Computed values

Calculations on Na4TlBr5 (Immm) with HSE06 hybrid DFT yield a calculated VBM–CBM gap of 3.73 eV.

Calculations on LiGaTe2 (Pna21) with HSE06 hybrid DFT yield a calculated VBM–CBM gap of 2.42 eV. Measurements on LiGaTe2 (chalcopyrite, I-42d) find a band gap of 2.31 eV.

With HSE06 hybrid DFT, we obtain for BiSbTe3 (R3m) a calculated VBM–CBM gap of 0.64 eV.

Calculations on KSnI3 (P4/mbm) with HSE06 hybrid DFT yield a calculated VBM–CBM gap of 0.83 eV.

With r2SCAN+rVV10, we obtain for SrI2 (Pnma) a calculated VBM–CBM gap of 3.86 eV.

With r2SCAN meta-GGA, we obtain for UFeB4 (Pbam) a calculated VBM–CBM gap of 0.00 eV.

Calculations on Zr2Pb (I4/mmm) with r2SCAN meta-GGA yield a calculated VBM–CBM gap of 0.00 eV.

Calculations on CsCu3Se2 (C2) with HSE06 hybrid DFT yield a calculated VBM–CBM gap of 3.08 eV.

Calculations on YPt2SnSi (P4/nmm) with r2SCAN meta-GGA yield a calculated VBM–CBM gap of 0.00 eV.

Calculations on LiMnGe2O6 (C2/c) with r2SCAN meta-GGA yield a calculated VBM–CBM gap of 1.39 eV.

Calculations on FeNiBe2 (P4/mmm) with r2SCAN meta-GGA yield a calculated VBM–CBM gap of 0.00 eV.

Calculations on Nd2ZnGa (P4/mmm) with r2SCAN meta-GGA (remark: 4f levels left out) yield a calculated VBM–CBM gap of 0.00 eV.

With HSE06 hybrid DFT, we obtain for LiTlSO4 (P63) a calculated VBM–CBM gap of 6.04 eV.

Calculations on KIOF4 (P4/n) with HSE06 hybrid DFT yield a calculated VBM–CBM gap of 6.97 eV.

Calculations on GdThSbO2 (Cmce) with r2SCAN meta-GGA yield a calculated VBM–CBM gap of 0.89 eV.

With HSE06 hybrid DFT, we obtain for ZrTiS6 (Pm) a calculated VBM–CBM gap of 1.47 eV.

Calculations on AgBiSe2 (P-3m1) (start: r²SCAN) with GW (G₀W₀@r2SCAN) yield a calculated VBM–CBM gap of 0.77 eV.

Calculations on BaCoMnOS2 (P21/m) with r2SCAN meta-GGA yield a calculated VBM–CBM gap of 1.21 eV.

Calculations on SnGe2N4 (I-4) with HSE06 hybrid DFT yield a calculated VBM–CBM gap of 2.49 eV.

Calculations on CaFeVO5 (P212121) with r2SCAN meta-GGA yield a calculated VBM–CBM gap of 0.99 eV.

With HSE06 hybrid DFT, we obtain for LiYb2Cl5 (C2/c) a calculated VBM–CBM gap of 3.79 eV.

With DFT (PBE), we obtain for LaTaON2 (Imma) a calculated VBM–CBM gap of 0.63 eV. As measured, LaTaON2 (perovskite) has an optical gap of 2.0 eV (powder, from absorption onset wavelength, diffuse reflectance).

With r2SCAN meta-GGA, we obtain for Be6B2O9 (C2) a calculated VBM–CBM gap of 7.39 eV.

Calculations on Sr2BiGaO6 (I4/m) with HSE06 hybrid DFT yield a calculated VBM–CBM gap of 1.76 eV.